Calculations on the NaYBr₄(111) surface (P2/c) with DFT-r2SCAN yield a surface energy γ of 0.17 J m-2. Calculations on the (0001) surface of GaRhSe3 (R3m) with r2SCAN+rVV10 (remark: may be polar) yield a surface energy γ of 0.25 J m-2. Calculations on the Zr₆CN₃(011̄5) surface (R3) with DFT-r2SCAN yield a surface energy γ of 2.19 J m-2. Calculations on the AcNbO₄(010) surface (P2/c) with r2SCAN+rVV10 yield a surface energy γ of 0.79 J m-2. With DFT-r2SCAN, we obtain for the Be₂SiS₂Cl₄(150) surface (Ibam) a surface energy γ of 0.03 J m-2. Calculations on the LiSiB(101̄0) surface (P6₃mc) with DFT-r2SCAN yield a surface energy γ of 1.27 J m-2. With DFT-r2SCAN, we obtain for the Zr₃AlSi₅(301) surface (Cmcm) a surface energy γ of 1.66 J m-2. With DFT-r2SCAN, we obtain for the (10-14) surface of Ba3Sb2Te6 (R-3c) a surface energy γ of 0.23 J m-2. With DFT-r2SCAN, we obtain for the WGa₄(110) surface (Im3̄m) a surface energy γ of 1.48 J m-2. Calculations on the AgIn(CO₃)₂(011̄2) surface (R3̄) with r2SCAN+rVV10 yield a surface energy γ of 0.68 J m-2. With DFT-r2SCAN, we obtain for the Li₃Rh₃Pd₂In₂(101̄1) surface (R3̄m) a surface energy γ of 1.39 J m-2. Calculations on the (111) surface of MgPtCd (F-43m) with DFT-r2SCAN yield a surface energy γ of 0.78 J m-2. Calculations on the (0001) surface of Sr2IrBe (R3m) with DFT-r2SCAN yield a surface energy γ of 0.30 J m-2. With DFT-r2SCAN, we obtain for the Mn₃ZnC(100) surface (Pm3̄m) a surface energy γ of 1.68 J m-2. Calculations on the (11-21) surface of SrSi4O9 (P321) with DFT-r2SCAN yield a surface energy γ of 1.11 J m-2. Calculations on the (102) surface of Cu2GaBTe4 (I-4) with r2SCAN+rVV10 yield a surface energy γ of 0.54 J m-2. With DFT-r2SCAN, we obtain for the La₄Mg₇Ge₆(001) surface (C2/m) a surface energy γ of 0.92 J m-2. Calculations on the Li₂Ba₂AgAsTe₂(011̄2) surface (P3̄m1) with r2SCAN+rVV10 yield a surface energy γ of 0.63 J m-2. Calculations on the ScInF₄(021) surface (Cmcm) with DFT-r2SCAN (remark: perhaps lowered by a distortion) yield a surface energy γ of 0.32 J m-2. With DFT-r2SCAN, we obtain for the SrCu₂ZnSe₃(111) surface (Pnma) a surface energy γ of 0.42 J m-2. Calculations on the MnFe₄Ga(103̄) surface (P1̄) with DFT-r2SCAN yield a surface energy γ of 2.01 J m-2. With r2SCAN+rVV10, we obtain for the half-Heusler ZrPdGe(100) surface (F4̄3m) (remark: may be polar) a surface energy γ of 2.09 J m-2. Calculations on the LuZnGaO₄(100) surface (P4₁22) with DFT-r2SCAN yield a surface energy γ of 1.29 J m-2. With DFT-r2SCAN, we obtain for the (101) surface of HfTi3O8 (P21) a surface energy γ of 1.09 J m-2. With DFT-r2SCAN, we obtain for the half-Heusler HfRuSb(110) surface a surface energy γ of 1.54 J m-2. With DFT-r2SCAN, we obtain for the Ba₂Pd₃Ag₈Cd₆(112̄3) surface (R3̄m) a surface energy γ of 0.81 J m-2. With DFT-r2SCAN, we obtain for the Na₁₁Zr₂₄N₃₆(201̄) surface (Cm) a surface energy γ of 1.54 J m-2. With r2SCAN+rVV10, we obtain for the (0001) surface of Cs2Sn2WN4 (R-3) a surface energy γ of 0.11 J m-2. With DFT-r2SCAN, we obtain for the UTe₁₅O₄₈(022̄1) surface (R3̄) a surface energy γ of 1.35 J m-2. With DFT-r2SCAN, we obtain for the (01-15) surface of LiNbO3-type PbZnO3 (R3c) a surface energy γ of 1.21 J m-2. With r2SCAN+rVV10, we obtain for the W(NH₃)O₃(010) surface (Pc) a surface energy γ of 0.61 J m-2. Calculations on the (10-13) surface of ZrV17B36 (P6/mmm) with DFT-r2SCAN yield a surface energy γ of 2.74 J m-2.